## Ba<sub>4</sub>LiSb<sub>3</sub>O<sub>12</sub> (Im-3m), substitutional Y on the Ba site (Y<sub>Ba</sub>), 1 in 8
hybrid DFT (HSE06) results
remark: doubtful: the moment doesn't fit the electron count, so bands are partly filled on this k-mesh
calculated largest energy gap near the Fermi level: 2.949 eV
calculated energy gap between occupied and unoccupied states: 0.000 eV
M<sub>tot</sub> per cell: 0.750 Bohr magnetons
maximum spin magnetic moment on a single atom: 0.033 Bohr magnetons

## AuCuRb<sub>2</sub>Cl<sub>6</sub> (I4/mmm)
DFT (PBEsol) results
onset of the high-absorption region (α ≥ 10/μm): 0.329 eV
real part of the complex refractive index at 589 nm: 1.159
real part of the complex refractive index at 193 nm: 2.035
193 nm extinction coefficient: 0.357

## ZnBeTe<sub>2</sub> (Pna2<sub>1</sub>), (010) surface, 12.4 Å film
DFT (PBEsol) results
surface energy per unit area: 0.37 J m-2

## perovskite TiGdO<sub>3</sub>, (001) surface, 10.7 Å film
DFT (PBEsol) results
density of states N(E) averaged over approximately E<sub>F</sub> ± 0.2 eV: 0.738 states/eV per atom
spin polarisation of the electronic states near the Fermi level: -70.83 %
maximum spin magnetic moment on a single atom: 6.826 Bohr magnetons

## Sc2BiTe (R-3m)
SCAN results
density of states N(E) averaged over approximately E<sub>F</sub> ± 0.4 eV: 0.572 states/eV per atom

## LaRh2B2N (I4/mmm), (100) surface, 9.7 Å film
DFT (r2SCAN) results
WF: 3.82 eV

## Zr2WVC4, (11-20) film, about 8 Å thick, with Nb for the outermost Zr
DFT (PBEsol) results
remark: doubtful: the cells may differ in a second way, such as a distortion that only some of them made, so their differences needn't come from the stated change
WF: 4.09 eV

## PtY<sub>2</sub> (Pnma), (001) surface, 17.4 Å film
WC results
remark: doubtful: it includes the strain energy of another functional's geometry
surface energy per unit area: 1.23 J m-2

## Ba3Cu2O5 (Immm)
DFT (PBEsol) results
Θ<sub>D</sub> (elastic): 355.2 K

## wolframite-type VInO<sub>4</sub> (P2/c), substitutional Te on the vanadium site (Te<sub>V</sub>), 1 in 4
LDA+U results
M<sub>tot</sub> per cell: 1.001 Bohr magnetons
maximum spin magnetic moment on a single atom: 0.603 Bohr magnetons

## Sr2AgO2Br (R-3m), Cd substituting for Ag, 1 in 4
CAM-B3LYP results
calculated largest energy gap near the Fermi level: 3.179 eV
calculated energy gap between occupied and unoccupied states: 2.976 eV
M<sub>tot</sub> per cell: 1 Bohr magnetons
maximum spin magnetic moment on a single atom: 0.164 Bohr magnetons

## Al<sub>3</sub>GaIn<sub>2</sub>As<sub>6</sub> (P31m), neutral In-on-Al antisite defect (In<sub>Al</sub>), 36-atom cell, from the pure elements
OFR2 results
remark: doubtful: it includes the strain energy of another functional's geometry
E<sub>f</sub>: 0.41 eV

## Ni<sub>3</sub>Mg<sub>2</sub>As (R-3m), substitutional Mn on the Ni site (Mn<sub>Ni</sub>), 1 in 12
AM05 results
density of states N(E) averaged over approximately E<sub>F</sub> ± 0.4 eV: 0.516 states/eV per atom
spin polarisation of the electronic states near the Fermi level: -2.79 %
M<sub>tot</sub> per cell: 2.534 Bohr magnetons
maximum spin magnetic moment on a single atom: 2.741 Bohr magnetons

## Cu<sub>2</sub>MgO<sub>3</sub> (Pmmn), substitutional F on the O site (F<sub>O</sub>) (4-fold site), 1 in 24
hybrid DFT (HSE06) results
remark: doubtful: the cell isn't fully relaxed
density of states N(E) averaged over approximately E<sub>F</sub> ± 0.4 eV: 0.239 states/eV per atom

## Cr<sub>5</sub>V<sub>3</sub> (P4/mmm), neutral O interstitial defect (O<sub>i</sub>), 32-atom cell
LDA+U results
density of states N(E) averaged over approximately E<sub>F</sub> ± 0.4 eV: 0.651 states/eV per atom

## Al<sub>2</sub>ZrSc<sub>9</sub> (P4/mmm)
DFT (r2SCAN) results
density of states N(E) averaged over approximately E<sub>F</sub> ± 0.4 eV: 1.246 states/eV per atom